Calculated properties

Within PBEsol ΔSCF on r2SCAN+rVV10 geometries, a surface Mo atom (bonded to 10 Mo, and to F of the adsorbate; level with the adsorbate-free surface's top heavy atom; one of 3 alike) beside adsorbed atomic F on clean (110) surface of molybdenum (surface coverage 0.89 nm⁻²) (remark: its lab check passed, but had no case like this) is found to have a Mo 3d5/2 binding energy (referenced to the Fermi level, calibrated to one measured line) of 227.81 eV and a ΔE$_B$(Mo 3d5/2) relative to the substrate line of -0.09 eV.